First-principles data

gas-phase reaction ZnCl2(NH3) → ZnCl2 + NH3
functional: ωB97M-V//PBE0-D3(BJ)
remark: not checked against measurements
ΔG$_{rxn}$ at 500 K and 1 bar: 29 kJ/mol
ΔG$_{rxn}$ at 700 K and 1 bar: 7 kJ/mol